HfSiO4 (I41/amd, #141), La-for-Hf substitution complexed with a F-for-O substitution (LaHf–FO), charge -1, spin 1/2, about Cs symmetry, nucleus: Si with 4 O at 1.64 to 1.68 Å, 2.87 Å from the atom with the most spin by DD-PBE0 on HSE06 geometries (remark: this charge is never the stable one; the isotropic part lacks core polarization) -> isotropic ²⁹Si hyperfine coupling a -30.6 MHz, axial ²⁹Si hyperfine coupling b (A∥ = a + 2b) -8.86 MHz
the reaction Ru(EtCp)2(g) + AlH3(N(CH3)3)(g) → RuAl(s) + 23/18 EtCpH(g) + 1/18 N(CH3)3(g) + 17/18 CH3NCH2(g) + 3 C2H4(g), EtCpH: 1-ethylcyclopentadiene by CCSD(T) with measured sublimation enthalpies and rev-vdW-DF2's formation energy of the solid -> reaction enthalpy at 298 K 1.52 eV
reaction Cu(hfac)2(g) + Si2H6(g) → Cu(s) + 2 SiH3OC(CF3)(CHC(CF3)(O))(g), hfac: hexafluoroacetylacetonate by ωB97M(2) with measured sublimation enthalpies (remark: the same calculation in ωB97M-V missed its lab check) -> reaction enthalpy at 298 K -1.70 eV
gaseous HfCl3(NHMe), name: trichloro(methylamido)hafnium by binary-encounter-Bethe (BEB) theory on G0W0 levels//ωB97X-D3(BJ) (remark: not checked against measurements) -> electron-impact ionization rate coefficient (Maxwellian electrons, kT = 2 eV) 3.7e-16 m³/s, electron-impact ionization rate coefficient (Maxwellian electrons, kT = 3 eV) 3.6e-15 m³/s, electron-impact ionization rate coefficient (Maxwellian electrons, kT = 5 eV) 2.6e-14 m³/s, electron-impact ionization rate coefficient (Maxwellian electrons, kT = 10 eV) 1.4e-13 m³/s
the aqueous cleavage of the Hf-O bond of HfF3-OHf(OH)3 (a cluster model of HfO2) by H2O2 (keeping its O-O bond), 3 further explicit waters, etchant at 1 mol/L, a path on which the metal first binds the new group by ωB97M-V/C-PCM//B3LYP-D4 (remark: this method missed its lab check; the change with temperature is unreliable; the metal has fewer neighbors than in many solids, so may react far more easily than its film; the metal may hold too few waters; ωB97M-V's barriers on metals are below measured ones; forms with a further bridge, which can be much lower, were left out) -> log10 of the Eyring rate per bond in s⁻¹ (80 °C, 1 mol/L of etchant) 2.4
a-SiO2 between two TiN(001) contacts (1.7 extra O/nm²), Ti atom (bonded to 1 O at 1.92 Å and 4 N at 1.99 to 2.33 Å; 2.3 Å from the defect's centre; 0.3 Å outside the electrode's outer plane) at an N vacancy (in the electrode's outer plane) in a stack by r2SCAN ΔSCF (remark: atoms' shifts narrowly missed their lab check; one small model of the interface) -> core-level Ti 2p3/2 binding energy (from the Fermi level, calibrated to one measured line) 455.71 eV, core-level Ti 2p binding-energy shift (relative to the mean line inside the electrode without the defect) 0.62 eV
added oxygen atom in amorphous ZrB2, over-cell mean, most stable site occupation 0.5 in equilibrium with triplet O2 treated as an ideal gas by r²SCAN (remark: not checked against measurements; a most stable site has a host atom moved to another place, and a lower one may have been missed; a cell of the glass isn't fully settled; a learned potential made the glass) -> log10 of the gas pressure in bar (25 °C) -132.0, log10 of the gas pressure in bar (100 °C) -103.6, log10 of the gas pressure in bar (400 °C) -53.2
amorphous gallium zinc oxide with an atomic Ga:Zn ratio of 2:1, Ga atom (with a share of the trapped electrons; neighbours O at 1.91, 1.91, 2.04 and 2.28 Å; nearest metal Ga at 2.46 Å; 4.2 Å from the defect) at interstitial H (charge -1; as a hydroxyl; nearest metals Zn at 2.4 Å, Ga at 2.4 Å, Ga at 2.4 Å, Zn at 2.5 Å and Ga at 2.6 Å) by HSE06 ΔSCF on r2SCAN geometries (remark: not checked against measurements; a learned potential made the glass; metals trap two of the electrons; includes a lasting rearrangement of the glass; without the cell's charged background, about 0.2 eV higher per unit of positive charge) -> core-level Ga 2p binding-energy shift (relative to its element's mean in the defect-free film) -0.61 eV